Calculated properties

crystal	symmetry	method	G_VRH [GPa]	VRH Young's modulus [GPa]	Poisson's ratio (Voigt–Reuss–Hill average)	polycrystalline longitudinal sound velocity [km s⁻¹]	shear sound speed (polycrystalline) [km s⁻¹]	Debye temperature derived from elastic moduli [K]
RbAgO2	Pmmm	PBEsol	22.54	58.50	0.297	3.778	2.028	261.9